HSE06 ΔSCF on r2SCAN+rVV10 geometries gives a C atom (bonded to 3 H and C; 1.8 Å above the adsorbate-free surface's top heavy atom; one of 2 alike) of intact adsorbed GaEt3 on β-Si3N4(0001) (6.0 OH/nm², 6.0 NH/nm²) (surface coverage 0.67 nm⁻²) (remark: not checked against measurements; the surface is metastable, as it has a lower form) a core-level C 1s binding-energy shift (relative to C bonded to 3 H and C in gaseous GaEt3) of -0.80 eV.
r2SCAN ΔSCF on r2SCAN+rVV10 geometries predicts that a C atom (bonded to 3 C and Al; one of 3 alike) of intact adsorbed Al(tBu)3 on α-cristobalite SiO2(101) surface with 4.9 single silanol groups per nm² (surface coverage 0.61 nm⁻²) (remark: not checked against measurements) has a core-level C 1s binding-energy shift (relative to C bonded to 3 C and Al in gaseous Al(tBu)3) of -0.81 eV, an initial-state part of the C 1s shift (relative to C bonded to 3 C and Al in gaseous Al(tBu)3) of -0.33 eV and a final-state (screening) part of the C 1s shift (relative to C bonded to 3 C and Al in gaseous Al(tBu)3) of -0.48 eV.
r2SCAN ΔSCF on r2SCAN+rVV10 geometries predicts that a C atom (bonded to 3 H and Si; one of 3 alike) of intact adsorbed SiMe3(NMe2) on bare (-111) surface of monoclinic ZrO2 (surface coverage 0.75 nm⁻²) (remark: not checked against measurements) has a core-level C 1s binding-energy shift (relative to C bonded to 3 H and Si in gaseous SiMe3(NMe2)) of 0.16 eV.
r2SCAN ΔSCF on r2SCAN+rVV10 geometries gives a C atom (bonded to 3 H and C) of intact adsorbed EtSH on bare Si(111), with adatoms and rest atoms (2×2) (coverage 0.65 per nm²) (remark: not checked against measurements; the real surface's full reconstruction is left out; at best metastable, as a reacted form is lower) a core-level C 1s binding-energy shift (relative to C bonded to 3 H and C in gaseous EtSH) of -0.38 eV, an initial-state part of the C 1s shift (relative to C bonded to 3 H and C in gaseous EtSH) of 1.22 eV and a final-state (screening) part of the C 1s shift (relative to C bonded to 3 H and C in gaseous EtSH) of -1.60 eV.
r2SCAN ΔSCF on r2SCAN+rVV10 geometries predicts that a C atom (bonded to O and 2 C, and to O of the surface) of intact adsorbed acetone on bare monoclinic HfO2(-111) (coverage 0.76 per nm²) (remark: not checked against measurements; a bond of the surface opens) has a core-level C 1s binding-energy shift (relative to C bonded to O and 2 C in gaseous acetone) of -0.99 eV, an initial-state part of the C 1s shift (relative to C bonded to O and 2 C in gaseous acetone) of 0.92 eV and a final-state (screening) part of the C 1s shift (relative to C bonded to O and 2 C in gaseous acetone) of -1.91 eV.